Calculated properties

## GaN in P63mc, No. 186, Co replacing Ga at an edge-type threading dislocation with an a-type Burgers vector, Burgers vector 1/3⟨11-20⟩, line along [0001], glide plane (1-100), core structure: 5/7 ring, one defect per 10.4 Å of line
r2SCAN results
remark: this method missed its lab check in Si; an electronic state is unsure
binding energy to the dislocation (positive if they attract, Fermi level 51% of the way up the gap, charge +1 at the core and -1 in the bulk): 1.83 eV
binding energy to the dislocation (positive if they attract, charge +1): 2.84 eV
binding energy to the dislocation (positive if they attract, charge 0): 1.69 eV

## thermal ALD of NiSi on Ni/Si-terminated NiSi(010) (axes b < a < c) from Ni(EtCp)2, then SiHCl3, then H2, doses: 10 Pa for 2 s then 100 Pa for 10 s then 100 Pa for 10 s, with 5 s purges
a mean-field microkinetic model on optB88-vdW//rev-vdW-DF2 (worse than guessing on published processes) results
remark: this model missed its lab check; growth from the precursor alone may be false; the model has no sink for the precursor's carbon, so any that stays limits growth; some by-products' volatility is assumed; saturation is unsure, as dense layers rebuild the surface; self-limited growth, off the film's composition, with solid C favoured; the precursor alone deposits more if its residues can form a compound; growth that counts as self-limited may still rise with the dose
net Ni growth per cycle (400 °C): 4.5 atoms/nm²
net Si growth per cycle (400 °C): 1.7 atoms/nm²

## amorphous In-Ga-Zn oxide (In:Ga:Zn = 2:1:3), Ga atom (bonded to 4 O at 1.84 to 1.91 Å), defect-free, quenched sample 3
r2SCAN with semicore states results
remark: such values missed their lab check; a learned potential made the glass
quadrupole coupling C_Q of ⁷¹Ga: 14.7 MHz

## beta-Ga2O3 in C2/m, No. 12, Au atom occupying a Ga lattice site (AuGa), charge -1, spin 1/2, on the Ga site with 6 O at a mean 2.00 Å, about C1 symmetry, nucleus: Au with 5 O at 2.09 to 2.42 Å, part of the defect and with the most spin
HSE06 results
remark: transition-metal guests' couplings missed their lab check; the orbital term is left out, and may be large
principal ¹⁹⁷Au hyperfine value (smallest in size): -160 MHz
principal ¹⁹⁷Au hyperfine value (middle in size): -170 MHz
principal ¹⁹⁷Au hyperfine value (largest in size): -245 MHz
core-polarization part of the isotropic ¹⁹⁷Au hyperfine coupling: -105 MHz

## Rh(cyclo[C(CHCH3)CHCHCHCH])(chd)* → Rh(chd)* + cyclo[C(CHCH3)CHCHCHCH]* on Rh(100), chd: 1,3-cyclohexadiene
rev-vdW-DF2 results
remark: this method puts whole depositions too far uphill; a bond is so stretched that an adsorbate may be little more than its pieces; an adsorbate's ring lies on the surface, and has nearly left its metal
reaction energy (each species adsorbed separately): -0.14 eV

## Cl-containing O vacancy near the interface of Al2O3 on an As-terminated In0.5Ga0.5As(001) surface, interface 1 (upper In0.5Ga0.5As(001), As-terminated, against Al2O3) + 1.0 Å into a-Al2O3
r2SCAN results
remark: one site in one model; one charge is only metastable; the glass itself may hold the carrier; the same calculation in HSE06 missed its lab check
transition level above valence band of In0.5Ga0.5As (+1/0): 0.62 eV

## amorphous Ga-Zn-O with Ga:Zn = 1:2, Ga atom (neighbours O at 1.81, 1.89 and 1.90 Å; H at 1.62 Å; nearest metal Ga at 2.98 Å; 1.62 Å from the defect) at an O vacancy holding one H (charge +1; as H on metal; the missing O was bonded to 1 Ga and 3 Zn; nearest metals Ga at 1.8 Å, Zn at 2.3 Å, Zn at 2.4 Å, Zn at 2.5 Å and Zn at 3.6 Å)
LAK on r2SCAN geometries results
remark: such values missed their lab check; a learned potential made the glass; the sign means little, as η is near 1
quadrupole coupling C_Q of ⁷¹Ga: 12.2 MHz
field-gradient asymmetry η: 0.99

## TiN(111), with a full layer of NH in the places of the next N, O atom (bonded to O, and to Ti of the surface; one of 2 alike) of intact adsorbed O3, coverage 1.08 per nm²
PBEsol ΔSCF on r2SCAN+rVV10 geometries results
remark: its lab check passed, but had no case like this; an idealized termination; at best metastable, as a reacted form is lower; a bond of the surface opens
core-level O 1s binding energy (from the Fermi level, calibrated to one measured line): 531.25 eV

## Ti in P63/mmc, Fe migration by the interstitial mechanism
PBEsol on r2SCAN geometries results
remark: the same calculation in r2SCAN missed its lab check
energy of the highest saddle above the substitutional guest: 0.61 eV

## pristine Mo(110), intact adsorbed HCHO, adsorption density 0.89 nm⁻²
r2SCAN on r2SCAN+rVV10 geometries results
work function with the adsorbate: 4.44 eV

## Ru in P63/mmc, C-H pair (interstitial C and interstitial H), 96-site supercell, 3.49 Å apart, sharing 1 host neighbour, C beside 6 Ru, H beside 6 Ru
PBEsol on rescaled r2SCAN geometries results
remark: not checked against measurements
binding energy (positive if they attract): -0.041 eV

## initially bare tetragonal SrTiO3(001), TiO2-ended, after replacing 2.5 O per nm² by S, 1.21 nm² cell
r2SCAN+rVV10 results
remark: a rebuilt layer, which a real surface needn't reach; from a provisional projection
mean ICOHP of the intact back bonds to O before the modification (surface Sr bonded to 1 S of the added atoms): -0.57 eV
mean ICOHP of the intact back bonds to O after the modification (surface Sr bonded to 1 S of the added atoms): -0.57 eV